Task: estimate the r²SCAN+rVV10 result for the band of the O-H stretch of weakly hydrogen-bonded OH bonded to Si (2 modes per cell) at the reacting site after the step O-HfCl3* + O → O-HfOCl2* + Cl (earlier: HfCl4 binds at O-H and loses Cl as HCl) on (101) surface of α-cristobalite SiO$_2$ with 4.9 Q³ silanols/nm² (cell area 1.6 nm²) (remark: such values missed their lab check in r2SCAN+rVV10; the product may have lower forms; rough for a hydrogen-bonded group).
Answer: anharmonic wavenumber ν̃_anh (Morse approximation) 3573 1/cm